Formula & Space group & System & Theory & Remark & Result \\
\hline
GeSi7C2 & R3m & -3% biaxial strain in the (0001) plane, other dimensions held & DFT (r2SCAN) & - & average DOS within approximately ±0.2 eV of the Fermi level 0.108 states/eV per atom; strain energy E_s 22.70 meV per atom; half-trace of the in-plane stress tensor (compression negative) -7.468 GPa \\
Y2InS & R-3m & - & optB88-vdW & - & average DOS within approximately ±0.2 eV of the Fermi level 0.505 states/eV per atom \\
Mn2BiS & R-3m & - & AM05+SOC & - & average DOS within approximately ±0.2 eV of the Fermi level 0.558 states/eV per atom; highest spin moment of any atom 3.972 μB; highest atom-resolved orbital moment m_L in absolute value 0.044 μB \\
Ca2Au3Si & Pmm2 & - & hybrid DFT (HSE06) & - & average DOS within approximately ±0.2 eV of the Fermi level 0.286 states/eV per atom \\
WPd2Ag & P4/mmm & under biaxial strain of +1.5% in the (001) plane & LDA+SOC & - & average DOS within approximately ±0.2 eV of the Fermi level 0.473 states/eV per atom; avg. Fermi velocity v_F 5.300 10⁵ m/s \\
NbAs & P4/nmm & - & HISS & - & average DOS within approximately ±0.2 eV of the Fermi level 0.327 states/eV per atom; avg. Fermi velocity v_F 4.519 10⁵ m/s \\
CdI2-type VTe2 & - & under biaxial strain of -4.5% in the (0001) plane & r2SCAN+D3(BJ)+SOC & - & average DOS within approximately ±0.2 eV of the Fermi level 0.600 states/eV per atom; highest spin moment of any atom 1.579 μB; highest atom-resolved orbital moment m_L in absolute value 0.039 μB \\
Nb2Ag & P4/nmm & - & DFT-PBEsol & - & average DOS within approximately ±0.2 eV of the Fermi level 0.832 states/eV per atom; Drude ħω_p (rms average over x, y and z) 4.662 eV; bare in-plane plasma frequency ω_p,ab 4.645 eV; Drude plasma energy ħω_p along the c axis 4.697 eV; (ρλ)_avg over directions 11.02 10⁻¹⁶ Ω m²; resistivity–mean free path product in the basal plane 10.70 10⁻¹⁶ Ω m² \\
Al4NAs3 & Amm2 & under biaxial strain of +1% in the (010) plane & AM05 & doubtful: the average over energy may be far from the value at the Fermi level itself, and can even change the other way & average DOS within approximately ±0.2 eV of the Fermi level 0.114 states/eV per atom \\
Zr2TiAu & P4/mmm & - & HISS & - & average DOS within approximately ±0.2 eV of the Fermi level 0.531 states/eV per atom; avg. Fermi velocity v_F 3.275 10⁵ m/s; Voigt–Reuss–Hill shear modulus 61.97 GPa; aggregate Young's modulus Y (VRH) 159.5 GPa; elastic stiffness coefficient c11 203.7 GPa; elastic stiffness coefficient c12 62.04 GPa \\
Ti2Sn & P63/mmc & - & WC & doubtful & average DOS within approximately ±0.2 eV of the Fermi level 0.604 states/eV per atom \\
Hf3Rh & Fm-3m & fixed Nb3Rh cell & DFT (LDA) & - & average DOS within approximately ±0.2 eV of the Fermi level 1.027 states/eV per atom; avg. Fermi velocity v_F 4.509 10⁵ m/s \\